Calculated properties

Formula & Space group & Case & Method & Result \\
\hline
Cr3Sn2Se8 & C2/m & at 300 K & DFT (r2SCAN) & median free path (heat carriers) 39 nm; median speed (heat carriers) 2.0 km/s; median lifetime (heat carriers) 18 ps \\
AgAsSeO₆ & #149 & - & DFT (r2SCAN) & rms displacement along one axis at 0 K (Ag) 0.047 Å; rms displacement along one axis at 0 K (As) 0.035 Å; rms displacement along one axis at 0 K (Se) 0.034 Å; rms displacement along one axis at 0 K (O) 0.054 Å \\